Q: What does mBEEF give for RuAs4 [P-1, No. 2] (remark: doubtful: it includes the strain energy of another functional's geometry)?
A: The ΔE_f is -0.29 eV atom⁻¹.